Calculated properties

HSE06 hybrid DFT gives YSc(BO3)2 in R-3 a calculated bandgap energy of 6.61 eV.

r2SCAN meta-GGA gives LaO₂Zr in P3 a calculated bandgap energy of 0.00 eV.

r2SCAN meta-GGA predicts that BaCuO₃Y in P6₃/mmc has a calculated bandgap energy of 1.67 eV.

r2SCANh predicts that CaO₆Ta₃ in Immm has a calculated bandgap energy of 0.00 eV.

HSE06 hybrid DFT gives rock-salt CaO a calculated bandgap energy of 5.31 eV. In experiments on it, the band gap is 7.03 eV.

r2SCAN+U+rVV10 gives CoF₄Sn in P2₁/c a calculated bandgap energy of 3.20 eV.

HSE06 hybrid DFT gives Cd₂I₂Se in I4̄m2 a calculated bandgap energy of 2.51 eV.

r2SCAN meta-GGA gives FLa₃O₄ in R3̄m a calculated bandgap energy of 4.28 eV.

r2SCAN+rVV10 predicts that C₃SnSr₂ in C2/m has a calculated bandgap energy of 0.00 eV.

r2SCAN+U gives Ga₂MgO₅Zn in Pna2₁ (no spin) a calculated bandgap energy of 2.78 eV.

r2SCAN+rVV10 predicts that Mg₃P₄W in Pca2₁ has a calculated bandgap energy of 0.90 eV.

HSE06 hybrid DFT gives F₆K₄Mg₂O₆OsTa in P3m1 a calculated bandgap energy of 1.30 eV.

r2SCAN+rVV10 gives Ti(CO3)2 in P63/mmc a calculated bandgap energy of 1.19 eV.

r2SCAN+U predicts that AsBa₃F₅Mn in P6₃mc has a calculated bandgap energy of 1.86 eV.

r2SCAN meta-GGA predicts that C₅Mo₄Ti₃ in R3̄m has a calculated bandgap energy of 0.00 eV.

r2SCAN meta-GGA gives P₂Sr₃ in Pnma (no spin) a calculated bandgap energy of 1.39 eV.